Computed values

DFT-LDA gives YSc₂In₂N₅ (Amm2, No. 38) (remark: doubtful: it includes the strain energy of another functional's geometry) a formation energy of -1.26 eV per atom.
HSE gives Mg₂Zn₂Si₄P₃N₅ (P1, No. 1) (+1% uniaxial strain along [100]) a calculated band gap of 2.77 eV.
GGA-PBEsol gives Hf2ZrNbO8 (P-4m2) (+0.5% biaxial strain in the (110) plane) a calculated band gap of 0.00 eV.
PET-OMat-S (machine-learned potential) gives WMo₂ (P3̄m1, No. 164) (-1.5% uniaxial strain along [0001]) an energy relative to the unstrained cell of 3.391 meV/atom and a uniaxial stress, positive in tension of -4.669 GPa.